r2SCAN+U predicts that Rh2O3(II)-type Fe2O3 (space group Pbcn) has a spontaneous weak-ferromagnetic magnetisation μ_0M of 1.5 mT. r2SCAN+U gives Sr2CrOsO6 (space group P4/nnc) a spontaneous weak-ferromagnetic magnetisation μ_0M of 16.4 mT.